| crystal | space group | case | method | result |
|---|---|---|---|---|
| CaPdAs | P-6m2 | - | rMS-RPBEl | DOS within ~0.2 eV of E_F 0.432 states/eV per atom; mean carrier speed at the Fermi energy 6.667 10⁵ m/s |
| Ti2Ru4RhAl3 | P4mm | - | r2SCAN meta-GGA | DOS within ~0.2 eV of E_F 0.443 states/eV per atom |
| BaSrZnAl | R3m | - | HSE06 hybrid DFT | DOS within ~0.2 eV of E_F 0.951 states/eV per atom; mean carrier speed at the Fermi energy 2.643 10⁵ m/s |
| Ba2ZrTaO6 | P4/mmm | - | PBEsol+U | DOS within ~0.2 eV of E_F 0.211 states/eV per atom |
| Ni2AuGa | P4/mmm | (001) biaxial strain, ε_∥ = +2.4%, ε_⊥ = 0 | DFT (PBEsol) | DOS within ~0.2 eV of E_F 0.463 states/eV per atom; mean carrier speed at the Fermi energy 2.223 10⁵ m/s; strain energy 17.05 meV per atom; ⟨σ_∥⟩ (tension positive) 8.416 GPa |
| Ru2CuAl3 | Cmmm | under 2.5 GPa pressure | HSE06 hybrid DFT | DOS within ~0.2 eV of E_F 0.204 states/eV per atom |
| W3Cr | Fm-3m | - | r2SCAN meta-GGA | DOS within ~0.2 eV of E_F 0.477 states/eV per atom |
| Sn2TiSe4Te2 | C2/m | under 1.5 GPa pressure | HISS | DOS within ~0.2 eV of E_F 0.253 states/eV per atom |
| YRu2AsSi | I4mm | - | MS2 | DOS within ~0.2 eV of E_F 0.344 states/eV per atom |
| SrCu2Sn2 | C2/m | - | WC | DOS within ~0.2 eV of E_F 0.409 states/eV per atom |
| La2Ni2Al | Immm | - | HISS | DOS within ~0.2 eV of E_F 0.507 states/eV per atom |
| SrMgPdSi2 | I-4m2 | - | r2SCAN+D3(BJ)-ATM | DOS within ~0.2 eV of E_F 0.296 states/eV per atom |
| NbSiP | P4/nmm | strained +3% in shear between [001] and [110] | DFT (PBEsol) | DOS within ~0.2 eV of E_F 0.195 states/eV per atom; strain energy 1.486 meV per atom; shearing stress 1.636 GPa |
| HfZrCSb | P-6m2 | - | DFT (PBEsol) | DOS within ~0.2 eV of E_F 0.473 states/eV per atom; VRH shear modulus G 66.64 GPa; VRH Young's modulus 174.1 GPa; elastic constant C11 200.4 GPa; elastic constant C12 122.7 GPa; elastic constant C13 113.3 GPa |
| Y2TeSe | R3m | - | HSE12s | DOS within ~0.2 eV of E_F 0.118 states/eV per atom |
| BaCdAgGe2 | I-4m2 | - | r2SCAN+D3(BJ) | DOS within ~0.2 eV of E_F 0.246 states/eV per atom |